First-principles data

With transition-state theory on rev-vdW-DF2//r2SCAN+rVV10, we obtain for the reaction C3H9Si* + H2 → C3H10Si + H* at a full inhibitor layer of (diethylamino)trimethylsilane (bound by SiMe3(NEt2) + H* → SiC3H9* + C4H11N; 2.8 per nm²) on amorphous SiO2 with 4.1 OH per nm² (1.45 nm² cell, gas at 10 Pa) (remark: r2SCAN+rVV10 missed its lab check on layers' densities and losses; one patch of a glass that a learned potential made; the loss may only thin the layer; the slab has a lower form) a log10 of the net rate per site in s⁻¹ at 150 °C, for this reaction in the absence of competing ones of -25.9, a log10 of the net rate per site in s⁻¹ at 250 °C, for this reaction in the absence of competing ones of -20.4, a log10 of the net rate per site in s⁻¹ at 350 °C, for this reaction in the absence of competing ones of -16.6 and a log10 of the net rate per site in s⁻¹ at 450 °C, for this reaction in the absence of competing ones of -13.9.
Calculations on the reaction [C2H2N3]* + Ru(tmm)(CO)3 → [C2H2N3]Ru(tmm)(CO)2* + CO (Ru(tmm)(CO)3 = tricarbonyl(trimethylenemethane)ruthenium) at a full inhibitor layer of 1,2,4-triazole (bound by triazole + NH2* → C2H2N3* + NH3; 3.4 per nm²) on a-Si₃N₄ with 4.3 NH₂/nm² and 4.3 NH/nm² (A = 1.16 nm², P = 10 Pa) with transition-state theory on r2SCAN+rVV10 (remark: not checked against measurements; from a constrained structure, not a true saddle; its edge-sharing tetrahedra may be unusually reactive; one patch of a glass that a learned potential made; the slab has a lower form; with estimated vibrations) yield a log10 of the net rate per site in s⁻¹ at 150 °C, for this reaction in the absence of competing ones of -17.4.
With transition-state theory on optB88-vdW//r2SCAN+rVV10, we obtain for the reaction [S]* + Hf(OtBu)4 → OtBu* + [S]Hf(OtBu)3* (Hf(OtBu)4 = tetrakis(tert-butoxo)hafnium) at a full inhibitor layer of butanethiol (bound by BuSH → C4H9* + S* + ½ H2; 2.7 per nm²), less one molecule per cell, on bare tungsten(110) (A = 1.48 nm², P = 10 Pa) (remark: not checked against measurements; from a constrained structure, not a true saddle; the product can fall back, so it assumes a further step that takes 1 s; the separated products may be too high; with estimated vibrations) a log10 of the net rate per site in s⁻¹ at 150 °C, for this reaction in the absence of competing ones of -11.7, a log10 of the net rate per site in s⁻¹ at 250 °C, for this reaction in the absence of competing ones of -13.3 and a log10 of the net rate per site in s⁻¹ at 350 °C, for this reaction in the absence of competing ones of -14.6.
Calculations on the reaction Hf(MeCp)2Me(OMe) → Hf(MeCp)2(OMe)* + Me* (Hf(MeCp)2Me(OMe) = methoxo(methyl)bis(methylcyclopentadienyl)hafnium) on bare amorphous Al2O3 (1.11 nm² cell, gas at 10 Pa) with transition-state theory on optB88-vdW//r2SCAN+rVV10 (remark: r2SCAN+rVV10 missed its lab check on sticking probabilities; no saddle was found; one patch of a glass that a learned potential made; the adsorbed molecule has a nearly broken bond; the product can fall back, so it assumes a further step that takes 1 s) yield a log10 of the net rate per site in s⁻¹ at 150 °C, for this reaction in the absence of competing ones of 4.1, a log10 of the net rate per site in s⁻¹ at 250 °C, for this reaction in the absence of competing ones of 4.1, a log10 of the net rate per site in s⁻¹ at 350 °C, for this reaction in the absence of competing ones of 4.0 and a log10 of the net rate per site in s⁻¹ at 450 °C, for this reaction in the absence of competing ones of 2.8.